We ran DFT (r2SCAN) on interstitial Ni in Th-Pd-Zn compound Th4Pd15Zn in P4/mmm, No. 123 and found that its volume that one added Ni atom takes up is 16.2 Å³ and its change of the cell's net moment with one Ni atom added is 0.00 μB.